{"formula": "hydroxylated (-111) face of monoclinic-phase ZrO2 bearing 4.5 bridging OH groups per square nanometer", "case": "surface Zr atom (bonded to 6 O, and to N of the adsorbate; 1.5 Å below the adsorbate-free surface's top heavy atom) beside the adsorbed product of the step O-Zr(NMe2)3* → O-Zr(NMe2)(NMeCH2)* + HNMe2 (earlier: Zr(NMe2)4 binds at O-H and loses NMe2 as HNMe2), areal coverage of 0.75 per square nanometer", "xc": "HSE06 ΔSCF on r2SCAN+rVV10 geometries", "remark": "its lab check passed, but had no case like this; the product may have lower forms; less sure for a transition metal in a compound", "Zr 3d5/2 relative binding energy (substrate line set to zero) [eV]": -0.05}